Calculated properties

Ta3TiC4 (Pm-3m), neutral Ti-on-Ta antisite, 32-atom cell, from the pure elements; MACE-MPA-0 (machine-learned potential); formation energy: -0.68 eV
LuY2LaO6 (P3m1), neutral interstitial lutetium, 30-atom cell, from the pure elements; r2SCAN; formation energy: 4.45 eV
PbSiGe2 (P1), neutral lead vacancy (site 2 of 2), 32-atom cell, from the pure elements; PBE (remark: doubtful: it relaxed to a cell whose proportions differ from the given one's by over 8%); formation energy: 1.44 eV
ordered Ge1.5Si1.5N4 (C2), neutral silicon vacancy (site 1 of 2), 28-atom cell, from the pure elements; WC (remark: doubtful: it includes the strain energy of another functional's geometry); formation energy: 10.33 eV
Al6Zn (R-3m), neutral aluminum vacancy (site 1 of 3), 28-atom cell, Al-rich; r2SCAN (remark: doubtful: it includes the strain energy of another functional's geometry); formation energy: 0.83 eV
WMoC2 (Pmm2), neutral C interstitial, 32-atom cell, from the pure elements; PET-OMAD-S (machine-learned potential); formation energy: 4.72 eV
Si2CGe (P3m1), neutral Ge vacancy (site 1 of 2), 32-atom cell, from the pure elements; PBE (remark: doubtful); formation energy: -1.38 eV
VNa3O4 (I-42m), neutral vanadium-on-sodium antisite (site 1 of 2), under +2.4% of biaxial strain in the (001) plane, 32-atom cell, from the pure elements; r2SCAN (remark: doubtful: it includes the strain energy of another functional's geometry); formation energy: 1.93 eV
CdPbTe2 (R-3m), neutral tellurium-on-lead antisite, 28-atom cell, from the pure elements; PBEsol; formation energy: 1.35 eV
AgCuS (Cmcm), neutral S-on-Ag antisite, 24-atom cell, from the pure elements; PBEsol; formation energy: 0.65 eV
B20 RuGe (P213), neutral ruthenium vacancy, 32-atom cell, Ge-rich; MACE-MPA-0 (machine-learned potential); formation energy: 0.32 eV
V (Im-3m), neutral V interstitial, 32-atom cell, from the pure elements; PET-MAD-S 1.6 (machine-learned potential); formation energy: 3.99 eV